Computed values

## organosilicate glass (SiCOH) with one methyl group to three Si (modelled as Si30C10O55H30), reaction Si-CH3 + H2 → Si-H + CH4 of one molecule with one Si-CH3 bond, at one 1.84 Å bond picked as typical, with the attacked Si bonded to 3 O and 1 C, and the leaving C to 3 H and 1 Si at angles of 111°, 111° and 111° to the bond, at the transition state
r2SCAN+rVV10 results
remark: the glass is a bond-switching model; other bonds change too
net atomic charge on the attacked Si (Bader): 3.19 e
q_Bader(leaving C): -0.49 e
net Bader charge on the reacting molecule's attacking H: -0.51 e
transferred-H Bader charge: 0.12 e

## silicon (amorphous, hydrogenated, 10 at.% H, cell formula H12Si108), reaction Si-H + HF → Si-F + H2 of one molecule with one Si-H bond, at one 1.49 Å bond picked for a low transition state, with the attacked Si bonded to H at 1.49, H at 1.49, Si at 2.30 and Si at 2.30 Å, and the leaving H to Si at 1.49 Å, the 1st of 2 such, at the transition state
r2SCAN+rVV10 results
remark: a learned potential made the glass; other bonds change too; the highest of 2 saddles
net atomic charge on the attacked Si (Bader): 0.55 e
q_Bader(leaving H): -0.48 e
AIM charge on the fluorine atom from the reactant molecule: -0.84 e
transferred-H Bader charge: 0.41 e

## hydrogenated amorphous silicon carbonitride (a-SiCN:H, 39 at.% H, Si36N22C28H54 cell), reaction Si-C + NH3 → Si-NH2 + H-C of one molecule with one Si-C bond, at one 1.9 Å bond picked as typical, with the attacked Si bonded to 1 N and 3 C, and the leaving C to 1 H and 3 Si at angles of 104°, 110° and 121° to the bond, in the product
r2SCAN+rVV10 results
remark: the glass is a bond-switching model
net atomic charge on the attacked Si (Bader): 2.86 e
q_Bader(leaving C): -1.32 e
AIM charge on the nitrogen atom from the reactant molecule: -1.59 e
transferred-H Bader charge: -0.10 e

## carbon-doped oxide (SiCOH) with two CH3 for every three Si (amorphous Si27C18O45H54 model), reaction Si-CH3 + H2S → Si-SH + CH4 of one molecule with one Si-CH3 bond, at one 1.84 Å bond picked for a low transition state, with the attacked Si bonded to 3 O and 1 C, and the leaving C to 3 H and 1 Si at angles of 109°, 112° and 112° to the bond, in the product
r2SCAN+rVV10 results
remark: the glass is a bond-switching model
net atomic charge on the attacked Si (Bader): 3.14 e
AIM charge on the sulfur atom from the reactant molecule: -0.67 e

## amorphous SiOCN with 11% H (modelled as Si40O40N18C10H14), reaction Si-C + HF → Si-F + H-C of one molecule with one Si-C bond, at one 1.98 Å bond picked for a low transition state, with the attacked Si bonded to 2 O, 1 N and 1 C, and the leaving C to 2 H and 2 Si at angles of 97°, 109° and 140° to the bond, before the molecule comes
r2SCAN+rVV10 results
remark: the glass is a bond-switching model
net atomic charge on the attacked Si (Bader): 3.04 e
q_Bader(leaving C): -1.33 e

## borophosphosilicate glass (Si28B6P4O75, B:P:Si = 3:2:14), reaction Si-O + H2 → Si-H + H-O of one molecule with one Si-O bond, at one 1.62 Å bond picked as typical, with the attacked Si bonded to 4 O, and the leaving O to 2 Si at an angle of 136° to the bond, with the molecule beside it, before it reacts
r2SCAN+rVV10 results
remark: the glass is a bond-switching model
net atomic charge on the attacked Si (Bader): 3.26 e
q_Bader(leaving O): -1.64 e
net Bader charge on the reacting molecule's attacking H: 0.06 e
transferred-H Bader charge: -0.05 e

## glassy SiO_x at x = 1.5 (Si44O66 structural model), reaction Si-O + H2O → Si-OH + H-O of one molecule with one Si-O bond, at one 1.6 Å bond picked as typical, with the attacked Si bonded to 4 O, and the leaving O to 2 Si at an angle of 156° to the bond, before the molecule comes
r2SCAN+rVV10 results
remark: the glass is a bond-switching model
net atomic charge on the attacked Si (Bader): 3.27 e
q_Bader(leaving O): -1.64 e

## amorphous hydrogenated silicon carbide (a-SiC:H) containing 42 at.% hydrogen (Si40C44H60 model), reaction Si-C + H2O → Si-OH + H-C of one molecule with one Si-C bond, at one 1.86 Å bond picked as typical, with the attacked Si bonded to 1 H and 3 C, and the leaving C to 4 Si at angles of 95°, 104° and 109° to the bond, with the molecule beside it, before it reacts
r2SCAN+rVV10 results
remark: the glass is a bond-switching model
net atomic charge on the attacked Si (Bader): 2.76 e
q_Bader(leaving C): -2.68 e
AIM charge on the oxygen atom from the reactant molecule: -1.24 e
transferred-H Bader charge: 0.61 e

## phosphosilicate glass (PSG) with P:Si = 1:8 (Si32P4O74 model), reaction Si-O + NH3 → Si-NH2 + H-O of one molecule with one Si-O bond, at one 1.63 Å bond picked for a low transition state and for a low product, with the attacked Si bonded to 4 O, and the leaving O to 1 P and 1 Si at an angle of 155° to the bond, at the transition state
r2SCAN+rVV10 results
remark: the glass is a bond-switching model; a higher saddle may lie on the way
net atomic charge on the attacked Si (Bader): 3.23 e
q_Bader(leaving O): -1.45 e
AIM charge on the nitrogen atom from the reactant molecule: -1.64 e
transferred-H Bader charge: 0.65 e

## hydrogenated amorphous silicon carbonitride (a-SiCN:H, 21 at.% H, Si46N32C26H28 cell), reaction Si-N + HF → Si-F + H-N of one molecule with one Si-N bond, at one 1.81 Å bond picked for a low transition state, with the attacked Si bonded to 2 N and 2 C, and the leaving N to 3 Si at angles of 95° and 130° to the bond, before the molecule comes
r2SCAN+rVV10 results
remark: the glass is a bond-switching model
net atomic charge on the attacked Si (Bader): 2.90 e
q_Bader(leaving N): -2.30 e

## Si42C10O64 model of amorphous silicon oxycarbide containing 9 at.% carbon and no hydrogen, reaction Si-C + H2O → Si-OH + H-C of one molecule with one Si-C bond, at one 1.94 Å bond picked for a low transition state, with the attacked Si bonded to 3 O and 1 C, and the leaving C to 4 Si at angles of 106°, 110° and 114° to the bond, in the product
r2SCAN+rVV10 results
remark: the glass is a bond-switching model
net atomic charge on the attacked Si (Bader): 3.24 e
q_Bader(leaving C): -2.12 e
AIM charge on the oxygen atom from the reactant molecule: -1.47 e
transferred-H Bader charge: 0.01 e

## amorphous organosilica (SiCOH) with a quarter of its siloxane linkages replaced by Si-CH2-Si (represented by Si32C16O48H32), reaction Si-O + HCl → Si-Cl + H-O of one molecule with one Si-O bond, at one 1.63 Å bond picked for a low transition state, with the attacked Si bonded to 2 O and 2 C, and the leaving O to 2 Si at an angle of 134° to the bond, at the transition state
r2SCAN+rVV10 results
remark: the glass is a bond-switching model; the attacked bond doesn't fully break
net atomic charge on the attacked Si (Bader): 2.93 e
q_Bader(leaving O): -1.51 e
AIM charge on the chlorine atom from the reactant molecule: -0.76 e
transferred-H Bader charge: 0.66 e

## a-SiO2, reaction Si-O + HCl → Si-Cl + H-O of one molecule with one Si-O bond, at one 1.62 Å bond picked as typical, with the attacked Si bonded to 4 O, and the leaving O to 2 Si at an angle of 140° to the bond, at the transition state
r2SCAN+rVV10 results
remark: a learned potential made the glass; the attacked bond doesn't fully break
net atomic charge on the attacked Si (Bader): 3.19 e
q_Bader(leaving O): -1.50 e
AIM charge on the chlorine atom from the reactant molecule: -0.75 e
transferred-H Bader charge: 0.66 e

## a-ZrSiO4, reaction Si-O + H2O → Si-OH + H-O of one molecule with one Si-O bond, at one 1.64 Å bond picked as typical, with the attacked Si bonded to 4 O, and the leaving O to 1 Si and 2 Zr at angles of 113° and 132° to the bond, before the molecule comes
r2SCAN+rVV10 results
remark: a learned potential made the glass
net atomic charge on the attacked Si (Bader): 3.22 e
q_Bader(leaving O): -1.52 e

## amorphous SiO2 with one OH group to six Si (modelled as Si36O75H6), reaction Si-OH + HF → Si-F + H2O of one molecule with one Si-OH bond, at one 1.61 Å bond picked as typical, with the attacked Si bonded to 4 O, and the leaving O to 1 H and 1 Si at an angle of 124° to the bond, at the transition state
r2SCAN+rVV10 results
remark: the glass is a bond-switching model; the highest of 2 saddles
net atomic charge on the attacked Si (Bader): 3.27 e
q_Bader(leaving O): -1.41 e
AIM charge on the fluorine atom from the reactant molecule: -0.81 e
transferred-H Bader charge: 0.69 e

## fluorosilicate glass (SiOF) with 7% F (modelled as Si36F8O68), reaction Si-F + HBr → Si-Br + HF of one molecule with one Si-F bond, at one 1.58 Å bond picked as typical, with the attacked Si bonded to F at 1.58, O at 1.60, O at 1.62 and O at 1.62 Å, and the leaving F to 1 Si, before the molecule comes
r2SCAN+rVV10 results
remark: the glass is a bond-switching model
net atomic charge on the attacked Si (Bader): 3.28 e
q_Bader(leaving F): -0.84 e

## methyl-terminated OSG (SiCOH) with Me/Si = 1.0 (Si22C22O33H66 cell), reaction Si-O + H2O → Si-OH + H-O of one molecule with one Si-O bond, at one 1.62 Å bond picked as typical, with the attacked Si bonded to 3 O and 1 C, and the leaving O to 2 Si at an angle of 168° to the bond, before the molecule comes
r2SCAN+rVV10 results
remark: the glass is a bond-switching model
net atomic charge on the attacked Si (Bader): 3.17 e
q_Bader(leaving O): -1.66 e

## amorphous SiN:H network in which H makes up 20% of the atoms (Si44N62H26 cell), reaction Si-N + HF → Si-F + H-N of one molecule with one Si-N bond, at one 1.8 Å bond picked as typical, with the attacked Si bonded to 4 N, and the leaving N to 3 Si at angles of 113° and 140° to the bond, with the molecule beside it, before it reacts
r2SCAN+rVV10 results
remark: the glass is a bond-switching model
net atomic charge on the attacked Si (Bader): 3.08 e
q_Bader(leaving N): -2.30 e
AIM charge on the fluorine atom from the reactant molecule: -0.82 e
transferred-H Bader charge: 0.72 e

## a-Si3N4, reaction Si-N + H2S → Si-SH + H-N of one molecule with one Si-N bond, at one 1.78 Å bond picked for a low transition state, with the attacked Si bonded to 4 N, and the leaving N to 3 Si at angles of 108° and 112° to the bond, before the molecule comes
r2SCAN+rVV10 results
remark: a learned potential made the glass
net atomic charge on the attacked Si (Bader): 3.08 e
q_Bader(leaving N): -2.28 e

## a-Si4O5N2, reaction Si-O + H2O → Si-OH + H-O of one molecule with one Si-O bond, at one 1.65 Å bond picked for a low transition state, with the attacked Si bonded to 2 O and 2 N, and the leaving O to 2 Si at an angle of 91° to the bond, at the transition state
r2SCAN+rVV10 results
remark: a learned potential made the glass; the highest of 2 saddles
net atomic charge on the attacked Si (Bader): 3.18 e
q_Bader(leaving O): -1.55 e
AIM charge on the oxygen atom from the reactant molecule: -1.42 e
transferred-H Bader charge: 0.63 e

## H-containing amorphous SiBCN (8 at.% H, simulated as Si28B24N54C8H10), reaction Si-N + NH3 → Si-NH2 + H-N of one molecule with one Si-N bond, at one 1.71 Å bond picked for a low transition state, with the attacked Si bonded to 2 N and 1 C, and the leaving N to 3 Si at angles of 112° and 114° to the bond, with the molecule beside it, before it reacts
r2SCAN+rVV10 results
remark: the glass is a bond-switching model
net atomic charge on the attacked Si (Bader): 2.98 e
q_Bader(leaving N): -2.30 e
AIM charge on the nitrogen atom from the reactant molecule: -1.49 e
transferred-H Bader charge: 0.44 e

## glassy SiO_x at x = 1.75 (Si40O70 structural model), reaction Si-O + HF → Si-F + H-O of one molecule with one Si-O bond, at one 1.65 Å bond picked for a low transition state, with the attacked Si bonded to 3 O and 1 Si, and the leaving O to 2 Si at an angle of 135° to the bond, at the transition state
r2SCAN+rVV10 results
remark: the glass is a bond-switching model
net atomic charge on the attacked Si (Bader): 2.37 e
q_Bader(leaving O): -1.56 e
AIM charge on the fluorine atom from the reactant molecule: -0.80 e
transferred-H Bader charge: 0.69 e

## amorphous Si2N2O, reaction Si-O + HF → Si-F + H-O of one molecule with one Si-O bond, at one 1.63 Å bond picked for a low transition state, with the attacked Si bonded to 3 O and 1 N, and the leaving O to 2 Si at an angle of 122° to the bond, in the product
r2SCAN+rVV10 results
remark: a learned potential made the glass; the attacked bond doesn't fully break
net atomic charge on the attacked Si (Bader): 3.23 e
q_Bader(leaving O): -1.52 e
AIM charge on the fluorine atom from the reactant molecule: -0.85 e
transferred-H Bader charge: 0.68 e